DFT results

When an O atom (bonded to 1 Ga and 3 Zn at 1.83 to 2.08 Å) in amorphous InGaZnO$_4$ cooled from the melt at 270 K/ps (defect-free, melt-quenched sample 3) is calculated with LAK on r²SCAN geometries (remark: such values missed their lab check; a learned potential made the glass), the ¹⁷O quadrupolar coupling constant C_Q is -1.57 MHz.

We ran r²SCAN on an O atom (bonded to 3 In; 2.67 Å from the defect) at interstitial H (charge +1; as a hydroxyl; nearest metals In at 2.5 Å, In at 2.7 Å, In at 2.7 Å, In at 2.9 Å and In at 3.2 Å) in amorphous indium gallium oxide with an atomic In:Ga ratio of 3:1 (remark: such values missed their lab check; a learned potential made the glass) and found that its ¹⁷O quadrupolar coupling constant C_Q is 4.09 MHz and its EFG asymmetry parameter η is 0.43.

When an O atom (bonded to 3 Zn; 3.12 Å from the defect) at an O vacancy (charge 0; the missing O was bonded to 2 Ga and 2 Zn; nearest metals Ga at 1.4 Å, Ga at 1.6 Å, Zn at 2.1 Å, Zn at 2.6 Å and Ga at 3.4 Å) in amorphous Ga-Zn oxide (Ga:Zn = 2:1) is calculated with HSE06 on r²SCAN geometries (remark: such values missed their lab check; a learned potential made the glass), the ¹⁷O quadrupolar coupling constant C_Q is 5.18 MHz.

We ran r²SCAN on an O atom (bonded to 1 Ga and 3 Zn; to 1 Ga and 2 Zn without the defect; 3.81 Å from the defect) at an O vacancy holding one H (charge +1; as H on metal; the missing O was bonded to 1 Ga and 3 Zn; nearest metals Ga at 1.7 Å, Zn at 2.1 Å, Zn at 2.1 Å, Zn at 2.3 Å and Ga at 3.0 Å) in a-InGaZnO (In:Ga:Zn = 1:3:2) (remark: such values missed their lab check; a learned potential made the glass) and found that its ¹⁷O quadrupolar coupling constant C_Q is -3.68 MHz and its EFG asymmetry parameter η is 0.80.

When an O atom (bonded to 4 Zn at 1.91 to 2.03 Å) in amorphous In-Ga-Zn oxide (In:Ga:Zn = 1:1:4) (defect-free, quenched sample 3) is calculated with LAK on r²SCAN geometries (remark: such values missed their lab check; a learned potential made the glass), the ¹⁷O quadrupolar coupling constant C_Q is 1.88 MHz.

When an O atom (bonded to 1 In, 1 Ga and 1 Zn; 2.81 Å from the defect) at interstitial H (charge +1; as a hydroxyl; nearest metals Zn at 2.5 Å, Zn at 2.6 Å, In at 2.8 Å, Zn at 2.8 Å and Zn at 2.9 Å) in a-InGaZnO (In:Ga:Zn = 1:1:2) is calculated with r²SCAN (remark: such values missed their lab check; a learned potential made the glass), the ¹⁷O quadrupolar coupling constant C_Q is 6.17 MHz and the EFG asymmetry parameter η is 0.57.

When an O atom (bonded to 1 In, 1 Ga and 2 Zn; 3.44 Å from the defect) at an O vacancy holding two H (charge +2; as one H on metal and a hydroxyl; the missing O was bonded to 3 In; nearest metals In at 2.0 Å, In at 2.3 Å, In at 2.6 Å, In at 2.9 Å and In at 3.3 Å) in amorphous In-Ga-Zn oxide (In:Ga:Zn = 5:1:6) is calculated with LAK on r²SCAN geometries (remark: such values missed their lab check; a learned potential made the glass), the ¹⁷O quadrupolar coupling constant C_Q is 2.26 MHz.

We ran LAK on r²SCAN geometries on an O atom (bonded to 1 In and 2 Ga at 1.86 to 2.17 Å) in amorphous indium gallium oxide with an atomic In:Ga ratio of 1:2 (defect-free, melt-quenched sample 1) (remark: such values missed their lab check; a learned potential made the glass) and found that its ¹⁷O quadrupolar coupling constant C_Q is -4.23 MHz.

When an O atom (bonded to 2 In and 2 Zn at 2.06 to 2.11 Å) in amorphous indium zinc oxide with an atomic In:Zn ratio of 1:5 (defect-free, melt-quenched sample 1) is calculated with LAK on r²SCAN geometries (remark: such values missed their lab check; a learned potential made the glass), the ¹⁷O quadrupolar coupling constant C_Q is -2.13 MHz.

We ran HSE06 on r²SCAN geometries on an O atom (bonded to 1 In, 1 Ga and 1 Zn; to 2 In, 1 Ga and 1 Zn without the defect; 2.86 Å from the defect) at an O vacancy holding two H (charge 0; as two H on metals; the missing O was bonded to 2 In, 1 Ga and 1 Zn; nearest metals Zn at 1.9 Å, In at 2.2 Å, Ga at 2.3 Å, In at 2.6 Å and Zn at 3.1 Å) in a-InGaZnO (In:Ga:Zn = 2:1:2) (remark: such values missed their lab check; a learned potential made the glass; includes a lasting rearrangement of the glass) and found that its ¹⁷O quadrupolar coupling constant C_Q is -2.28 MHz.

When an O atom (bonded to 4 In; 3.50 Å from the defect) at interstitial H (charge -1; as H on metal; nearest metals Ga at 1.8 Å, In at 2.0 Å, Zn at 2.4 Å, In at 2.5 Å and Ga at 2.8 Å) in a-InGaZnO (In:Ga:Zn = 3:2:1) is calculated with HSE06 on r²SCAN geometries (remark: such values missed their lab check; a learned potential made the glass; usually not the lowest form at this charge; includes a lasting rearrangement of the glass), the ¹⁷O quadrupolar coupling constant C_Q is 3.13 MHz.

When an O atom (bonded to 3 In and 1 Ga; 2.45 Å from the defect) at an O vacancy holding one H (charge +1; as H on metal; the missing O was bonded to 2 In and 2 Ga; nearest metals Ga at 1.8 Å, Ga at 2.0 Å, In at 2.3 Å, In at 2.4 Å and Ga at 3.4 Å) in amorphous In-Ga-Zn oxide (In:Ga:Zn = 4:1:1) is calculated with r²SCAN (remark: such values missed their lab check; a learned potential made the glass), the ¹⁷O quadrupolar coupling constant C_Q is 3.21 MHz and the EFG asymmetry parameter η is 0.14.

We ran r²SCAN on an O atom (bonded to 2 In and 2 Zn; 2.70 Å from the defect) at an O vacancy (charge +2; the missing O was bonded to 4 In; nearest metals In at 2.1 Å, In at 2.4 Å, In at 2.5 Å, In at 2.6 Å and Zn at 3.7 Å) in a-InGaZnO (In:Ga:Zn = 5:1:3) (remark: such values missed their lab check; a learned potential made the glass) and found that its ¹⁷O quadrupolar coupling constant C_Q is -3.23 MHz and its EFG asymmetry parameter η is 0.35.

We ran r²SCAN on an O atom (bonded to 2 In and 1 Ga; 3.43 Å from the defect) at interstitial H (charge +1; as a hydroxyl; nearest metals In at 2.7 Å, In at 2.7 Å, In at 2.9 Å, Ga at 2.9 Å and In at 3.0 Å) in amorphous indium gallium oxide with an atomic In:Ga ratio of 1:1 (remark: such values missed their lab check; a learned potential made the glass) and found that its ¹⁷O quadrupolar coupling constant C_Q is 4.68 MHz and its EFG asymmetry parameter η is 0.48.

We ran HSE06 on r²SCAN geometries on an O atom (bonded to 1 In and 2 Ga; 3.28 Å from the defect) at interstitial H (charge +1; as a hydroxyl; nearest metals In at 2.6 Å, In at 2.7 Å, In at 2.7 Å, Zn at 2.9 Å and Ga at 3.0 Å) in a-InGaZnO (In:Ga:Zn = 3:1:2) (remark: such values missed their lab check; a learned potential made the glass; the structure isn't a minimum in HSE06) and found that its ¹⁷O quadrupolar coupling constant C_Q is 5.63 MHz.

When an O atom (bonded to 4 In at 2.11 to 2.26 Å) in a-InGaZnO (In:Ga:Zn = 10:1:1) (defect-free, melt-quenched sample 4) is calculated with LAK on r²SCAN geometries (remark: such values missed their lab check; a learned potential made the glass), the ¹⁷O quadrupolar coupling constant C_Q is 0.90 MHz.

When an O atom (bonded to 2 In and 2 Zn at 1.99 to 2.23 Å) (the higher in coupling of 2 such) in amorphous indium zinc oxide with an atomic In:Zn ratio of 1:2 (defect-free, melt-quenched sample 1) is calculated with r²SCAN with semicore states (remark: such values missed their lab check; a learned potential made the glass), the ¹⁷O quadrupolar coupling constant C_Q is 2.57 MHz.

When an O atom (bonded to 1 Ga and 2 Zn; 3.37 Å from the defect) at an O vacancy (charge 0; the missing O was bonded to 1 In and 2 Ga; nearest metals Ga at 1.4 Å, In at 1.7 Å, Ga at 2.9 Å, Zn at 3.3 Å and Ga at 3.4 Å) in amorphous In-Ga-Zn oxide (In:Ga:Zn = 1:2:1) is calculated with LAK on r²SCAN geometries (remark: such values missed their lab check; a learned potential made the glass), the ¹⁷O quadrupolar coupling constant C_Q is 4.29 MHz.

We ran HSE06 on r²SCAN geometries on an O atom (bonded to 3 In and 1 Zn at 2.04 to 2.22 Å) in amorphous In-Zn oxide (In:Zn = 1:1) (defect-free, quenched sample 3) (remark: such values missed their lab check; a learned potential made the glass) and found that its ¹⁷O quadrupolar coupling constant C_Q is -2.16 MHz.

We ran HSE06 on r²SCAN geometries on an O atom (bonded to 3 Ga at 1.82 to 1.98 Å) in amorphous Ga$_2$O$_3$ (defect-free, melt-quenched sample 3) (remark: such values missed their lab check; a learned potential made the glass) and found that its ¹⁷O quadrupolar coupling constant C_Q is 5.26 MHz.

When an O atom (bonded to 4 Zn; 3.31 Å from the defect) at an O vacancy holding two H (charge +2; as one H on metal and a hydroxyl; the missing O was bonded to 2 Ga and 1 Zn; nearest metals Ga at 1.8 Å, Ga at 1.9 Å, Zn at 2.3 Å, Zn at 2.7 Å and Zn at 3.6 Å) in amorphous gallium zinc oxide with an atomic Ga:Zn ratio of 1:2 is calculated with r²SCAN (remark: such values missed their lab check; a learned potential made the glass), the ¹⁷O quadrupolar coupling constant C_Q is 3.70 MHz and the EFG asymmetry parameter η is 0.23.

When an O atom (bonded to 1 In and 2 Ga; 3.25 Å from the defect) at an O vacancy holding one H (charge -1; as H on metal; the missing O was bonded to 2 In and 1 Ga; nearest metals Ga at 1.5 Å, In at 1.7 Å, In at 2.3 Å, Ga at 3.8 Å and In at 3.9 Å) in a-InGaZnO (In:Ga:Zn = 2:1:1) is calculated with r²SCAN (remark: such values missed their lab check; a learned potential made the glass; metals trap two of the electrons, and in HSE06 such forms are almost never as stable as charge +1), the ¹⁷O quadrupolar coupling constant C_Q is 4.88 MHz and the EFG asymmetry parameter η is 0.61.

We ran LAK on r²SCAN geometries on an O atom (bonded to 1 In and 3 Zn; 2.93 Å from the defect) at interstitial H (charge -1; as H on metal; nearest metals Zn at 1.6 Å, Zn at 1.7 Å, Zn at 2.6 Å, Zn at 2.6 Å and Zn at 2.8 Å) in amorphous In-Zn oxide (In:Zn = 1:3) (remark: such values missed their lab check; a learned potential made the glass; usually not the lowest form at this charge; includes a lasting rearrangement of the glass) and found that its ¹⁷O quadrupolar coupling constant C_Q is -1.56 MHz.

We ran LAK on r²SCAN geometries on an O atom (bonded to 4 In; 3.18 Å from the defect) at an O vacancy (charge 0; the missing O was bonded to 4 In; nearest metals In at 1.9 Å, In at 2.1 Å, In at 2.2 Å, In at 2.6 Å and In at 3.6 Å) in amorphous In-Ga oxide (In:Ga = 2:1) (remark: such values missed their lab check; a learned potential made the glass; it may ionize in a larger cell) and found that its ¹⁷O quadrupolar coupling constant C_Q is 2.19 MHz.